DFT results

Calculations on the reaction Rh(acac)(CO)2* → Rh(CO)2* + acac* on Rh(211) precovered with 1.7 acac per nm² (1.78 nm² cell, acac: acetylacetonate) with rev-vdW-DF2 yield a length of the breaking Rh-O bond in the transition state of 2.88 Å, a ν‡ (magnitude of the imaginary frequency, fixed slab) of 49 1/cm, a net Bader charge on the adsorbate in the activated complex of -0.96 e and a zero-point energy correction to the forward activation energy of -0.10 eV.